Calculated properties

InGaZnO4 (amorphous, low density, 4.75 g/cm³), Zn atom (bonded to 4 O and 1 H; to 5 O without the defect; 2.08 Å from the defect) at an O vacancy holding one H (charge -1; as H on metal; the missing O was bonded to 2 In, 1 Ga and 1 Zn; nearest metals Zn at 2.1 Å, Ga at 2.2 Å, In at 2.6 Å, Ga at 3.2 Å and In at 3.2 Å) by DFT (r2SCAN) (remark: not checked against measurements; a learned potential made the glass; it may ionize in a larger cell; metals trap two of the electrons, and in HSE06 such forms are almost never as stable as charge +1; includes a lasting rearrangement of the glass; without the cell's charged background, about 0.2 eV higher per unit of positive charge; with the core hole its sign may differ) → initial-state Zn 1s binding-energy shift (relative to its element's mean in the defect-free film) 0.16 eV, initial-state Zn 1s binding-energy shift (relative to the same atom without the defect) 0.44 eV